[r2SCAN+rVV10] bare GaN(10-10), surface N atom (bonded to 3 Ga, and to C of the adsorbate; level with the adsorbate-free surface's top heavy atom) beside reacted W(CO)6 (split into C6O5W (on Ga and N) and O (on Ga)), coverage 1.01 per nm² (remark: other products may be lower): distance from N to its nearest bonded Ga neighbour = 1.95 Å, longest N-Ga bond distance = 2.02 Å, N–C bond length to the adsorbate = 1.41 Å